Compound & Case & Theory & Remark & Quadrupole coupling C_Q of ¹⁷O [MHz] & Field-gradient asymmetry η \\
\hline
InGaZnO4 in a low-density amorphous state at 5.24 g/cm³ & O atom (bonded to 2 Ga and 1 Zn; to 1 In and 2 Ga without the defect; 2.89 Å from the defect) at interstitial H (charge -1; as a hydroxyl; nearest metals Zn at 2.5 Å, In at 2.5 Å, In at 2.6 Å, Zn at 2.6 Å and In at 3.6 Å) & r2SCAN & such values missed their lab check; a learned potential made the glass; metals trap two of the electrons, and in HSE06 such forms are almost never as stable as charge +1; includes a lasting rearrangement of the glass & 5.36 & 0.18 \\